Calculated properties

- hexagonal Ti₆TaAlC₄ (space group P6̄m2): DFT (r2SCAN) electronic DOS in a window of about ±0.4 eV centered on the Fermi energy 0.452 states/eV per atom
- orthorhombic HfNbTa₂Ge₂ (space group Cmcm): DFT (r2SCAN) electronic DOS in a window of about ±0.4 eV centered on the Fermi energy 0.405 states/eV per atom
- cubic Gd₃GaO (space group Pm3̄m): DFT (r2SCAN) (remark: not the ground state) electronic DOS in a window of about ±0.4 eV centered on the Fermi energy 0.597 states/eV per atom, DOS spin polarization near EF 27.72 %, maximum local spin moment 7.140 Bohr magnetons
- rhombohedral SnPb₃ (space group R3m): HISS electronic DOS in a window of about ±0.4 eV centered on the Fermi energy 0.158 states/eV per atom
- orthorhombic HfPdAuIn (space group Imm2): DFT (PBEsol) electronic DOS in a window of about ±0.4 eV centered on the Fermi energy 0.415 states/eV per atom, highest zone-center phonon frequency of the computed cell 155.9 cm⁻¹
- Cu2AlS3 (space group Cm): r2SCAN+SOC electronic DOS in a window of about ±0.4 eV centered on the Fermi energy 0.532 states/eV per atom
- rhombohedral In₂B₅N₆P (space group R3m), at the lattice parameters of Ga₂B₅N₆P: HSE12s electronic DOS in a window of about ±0.4 eV centered on the Fermi energy 0.096 states/eV per atom
- rhombohedral Ge₃Sn₄ (space group R3m): optB88-vdW electronic DOS in a window of about ±0.4 eV centered on the Fermi energy 0.115 states/eV per atom